DFT results

Calculations on BH3 on Mo(110) with 2.7 preadsorbed N(CH3)2 per nm² (1.12 nm² cell) with rev-vdW-DF2 yield a minimum bond length from adsorbed-species boron to surface molybdenum of 2.28 Å, a minimum bond length from adsorbed-species hydrogen to surface molybdenum of 1.98 Å and a r_max(B–H), adsorbate-internal bonds of 1.29 Å.